PBEsol run on Mg2TiNb2In in Amm2, orthorhombic, (1+1) SL finished: mean distance from Nb to its 12 nearest neighbours = 2.986 Å